When H on N's site in wurtzite InN (P63mc) (charge +2, no free-carrier scattering, 1e20 defects/cm³, 300 K, relaxation-time approximation) is calculated with HSE06 (partly with r2SCAN force constants) + T-matrix and Boltzmann transport (remark: the same calculation in r2SCAN missed its lab check on dopants that give free carriers; the defect's scattering is probably a little low; rough, as an atom is too loosely held to be harmonic), the phonon frequency (below which 50% of the heat is carried) is 2.0 THz and the phonon mean free path (below which 50% of the heat is carried) is 79 nm.